Computed values

Task: estimate the HSE06 result for SnSi7 (I-42m).
Answer: calculated band gap 0.99 eV

Task: estimate the r2SCAN+U result for AgMo3O10 (P2/c).
Answer: volume 13.6 Å³/atom

Q: What does r2SCAN give for Ni9Cu3O (P-31m)?
A: The density is 8.86 g/cm³, the energy above competing phases is 111 meV/atom, the cohesive energy is 4.41 eV/atom and the states at Fermi level is 0.68 per eV per atom.

Q: What does r2SCAN give for the (100) surface of AgTaO3 (C2/c)?
A: The ionization energy is 5.86 eV.

Q: What does r2SCAN+rVV10 give for As7I3 (P-3)?
A: The net moment is 0.00 μB/atom.

Task: estimate the r2SCAN result for the (332) facet of Zr3TaN2 (Cmcm).
Answer: surface energy 2.46 J/m2

Task: estimate the r2SCAN+rVV10 result for BiScO4 (P2/c).
Answer: shear modulus 68 GPa and Young's modulus 179 GPa

Q: What does r2SCAN give for the (01-12) facet of InAlO3 (R3m) (remark: may be polar)?
A: The surface energy is 1.71 J/m2.

Task: estimate the r2SCAN result for Li2Hf3N4 (R-3m) (substrate: GaN(0001)).
Answer: strain at the best simple match to GaN(0001) 1.1 %, strain at the best match to GaN(0001) that keeps its symmetry 1.1 %, strain at the best simple match to GaN(0001) that keeps its symmetry 1.1 % and smallest cell that fits GaN(0001) within 2% 9 Å²

Task: estimate the r2SCAN+D4 result for Bi2Te3 (P-31c).
Answer: net moment 0.00 μB/atom

Task: estimate the r2SCAN result for the (010) facet of Zn21S20 (Cm).
Answer: surface energy 0.48 J/m2

Q: What does r2SCAN+rVV10 give for InAl2N3 (Cmc2_1)?
A: The shear modulus is 103 GPa and the Young's modulus is 261 GPa.

Q: What does r2SCAN give for NaCuAl2S4 (Pmn21)?
A: The net moment is 0.00 μB/atom.

Q: What does r2SCAN give for GeSe (P2_13)?
A: The energy of formation is -0.17 eV/atom.
Experiment gives GeSe (Pnma) a formation enthalpy of -50.3 kJ/mol (298.15 K).

Task: estimate the r2SCAN result for NaSi2N3 (Cmc2_1).
Answer: electronic permittivity by r2SCAN 3.90

Task: estimate the r2SCAN+rVV10 result for the (001) facet of InSb2Se3S3 (P2/m).
Answer: work function 6.05 eV